Simulation summary

We ran SevenNet-l3i5+D3(BJ) (machine-learned potential) on Ga2In5PSb6 (R3m, No. 160) and found that its enthalpy of formation is -0.05 eV/atom.
We ran DFT (r2SCAN) on Al5N2AsSb2 (Imm2, No. 44) and found that its enthalpy of formation is -0.49 eV/atom.
We ran r²SCAN+rVV10 on Mo3CsS3 (P6_3/m, No. 176) and found that its enthalpy of formation is -1.02 eV/atom.
When TaWCo3 (Cc) is calculated with DFT-PBEsol, the enthalpy of formation is -0.10 eV/atom.
We ran GAM on LaYMg6 (P4/mmm) and found that its enthalpy of formation is -0.11 eV/atom.
When cubic Laves phase Cr2Nb is calculated with DFT (r2SCAN), the enthalpy of formation is 0.15 eV/atom. As measured, it has a formation enthalpy of -5 kcal/mol, or -0.0723 eV/atom (298 K).
We ran DFT (r2SCAN) on RuSrP2O8 (C2/m, No. 12) and found that its enthalpy of formation is -2.35 eV/atom.
We ran DFT (r2SCAN) on IrNiSi (P4/nmm) and found that its enthalpy of formation is -0.50 eV/atom.
We ran DFT (LDA) on MnCaAsH (P4/nmm, No. 129) (remark: doubtful: it includes the strain energy of another functional's geometry) and found that its enthalpy of formation is -0.68 eV/atom.
We ran hybrid DFT (HSE06) on La4H11F (Cm) and found that its enthalpy of formation is -0.96 eV/atom.
We ran DFT (r2SCAN) on V2NbTaPbO11 (R3m, No. 160) and found that its enthalpy of formation is -2.65 eV/atom.
When V4SrO10 (P-1, No. 2) is calculated with hybrid DFT (HSE06), the enthalpy of formation is -2.66 eV/atom.
We ran DFT (LDA) on a sheet of NbSiSe (P4/nmm) (1 layer) (remark: doubtful: it includes the strain energy of another functional's geometry) and found that its enthalpy of formation is -0.69 eV/atom.
We ran DFT (r2SCAN) on SrCaAg3 (Cmcm) and found that its enthalpy of formation is -0.28 eV/atom.
When Ga3FeMg2 (P6_3/mmc, No. 194) is calculated with hybrid DFT (HSE06) (remark: doubtful: it includes the strain energy of another functional's geometry), the enthalpy of formation is -0.06 eV/atom.
We ran r²SCAN+D3(BJ) on Ta2CrS6 (C2/m) and found that its enthalpy of formation is -1.19 eV/atom.
When Pd3AgCuAu3In4 (P3m1) is calculated with SevenNet-0 (machine-learned potential), the enthalpy of formation is -0.24 eV/atom.
We ran hybrid DFT (HSE06) on GaCuNb4C2 (P-6m2, No. 187) (remark: doubtful: it includes the strain energy of another functional's geometry) and found that its enthalpy of formation is -0.50 eV/atom.
When NaB6C (Amm2) is calculated with PET-MAD-S 1.6 (machine-learned potential), the enthalpy of formation is -0.15 eV/atom.
We ran rev-vdW-DF2 on TaSe3 (P21/m) and found that its enthalpy of formation is -0.67 eV/atom.
When RhPt5Ce2B2 (I4/mmm, No. 139) is calculated with DFT (r2SCAN) (remark: doubtful: it includes the strain energy of another functional's geometry), the enthalpy of formation is -0.67 eV/atom.
When LaAgW2O8 (I-4) is calculated with DFT (LDA) (remark: doubtful: it includes the strain energy of another functional's geometry), the enthalpy of formation is -2.52 eV/atom.
When AlPt2Ti (P4/mmm, No. 123) is calculated with hybrid DFT (HSE06) (remark: doubtful: it includes the strain energy of another functional's geometry), the enthalpy of formation is -1.09 eV/atom.
When Bi3SbTe6 (P2_1/m, No. 11) is calculated with BEEF-vdW (remark: doubtful: it includes the strain energy of another functional's geometry), the enthalpy of formation is -0.14 eV/atom.
When Ti6C3N2 (C2/m, No. 12) is calculated with SG4 (remark: doubtful: it includes the strain energy of another functional's geometry), the enthalpy of formation is -1.31 eV/atom.
We ran SevenNet-l3i5 (machine-learned potential) on Ga2Cs2As2O (C2/m, No. 12) and found that its enthalpy of formation is -0.79 eV/atom.
When CrCuBaTeS2 (P2_1/m, No. 11) is calculated with DFT (r2SCAN), the enthalpy of formation is -1.15 eV/atom.
When Cd3MgSSe3 (Cm, No. 8) is calculated with DFT-PBEsol, the enthalpy of formation is -0.75 eV/atom.
We ran DFT (r2SCAN) on Bi2Sc5Sb2Te (C2/m, No. 12) and found that its enthalpy of formation is -1.07 eV/atom.
We ran DFT (r2SCAN) on In2Pd2RuMg3Ge (Amm2, No. 38) and found that its enthalpy of formation is -0.42 eV/atom.
When Mo3WTa (I4mm, No. 107) is calculated with vdW-DF2 (remark: doubtful: it includes the strain energy of another functional's geometry), the enthalpy of formation is -0.04 eV/atom.
We ran DFT-PBEsol on Sc2YN3 (Pmmn, No. 59) and found that its enthalpy of formation is -1.94 eV/atom.